DFT results

the reaction cyclo[CH2CH2CHCHCH]* → CpH* + H* on Mo/N-terminated β-Mo2N(001); harmonic transition-state theory on r2SCAN+rVV10//rev-vdW-DF2 (remark: the same calculation in rev-vdW-DF2 missed its lab check on barriers); log10(k_f/s⁻¹) at 200 °C: 9.6; log10(k_f/s⁻¹) at 300 °C: 10.3; log10(k_f/s⁻¹) at 400 °C: 10.7; log10 k_b (s⁻¹ per site, unit coverages) at 300 °C: 5.9
elementary step CCHCH2CCCHCHC* + * → CCH2CHC* + CCHCHC* on Ir(111); harmonic transition-state theory on RPBE//rev-vdW-DF2; log10(k_f/s⁻¹) at 200 °C: -2.7; log10(k_f/s⁻¹) at 300 °C: 0.2; log10(k_f/s⁻¹) at 400 °C: 2.1; log10 k_b (s⁻¹ per site, unit coverages) at 300 °C: 0.5
reaction Ni(CH2CHCH)(Cp)* → Ni(Cp)* + CH2CHCH* on Al/Ni-terminated NiAl(110); harmonic transition-state theory on optB88-vdW//rev-vdW-DF2 (remark: the same calculation in rev-vdW-DF2 missed its lab check on barriers); log10(k_f/s⁻¹) at 200 °C: 12.6; log10(k_f/s⁻¹) at 300 °C: 12.6; log10(k_f/s⁻¹) at 400 °C: 12.6; log10 k_b (s⁻¹ per site, unit coverages) at 300 °C: 9.6
reaction SiClCH3* → SiCH3* + Cl* on Si-terminated ZrSi2(021) (axes c < a < b); harmonic transition-state theory on rev-vdW-DF2 (remark: this method missed its lab check on barriers); log10(k_f/s⁻¹) at 200 °C: 9.5; log10(k_f/s⁻¹) at 300 °C: 10.1; log10(k_f/s⁻¹) at 400 °C: 10.5; log10 k_b (s⁻¹ per site, unit coverages) at 300 °C: 3.4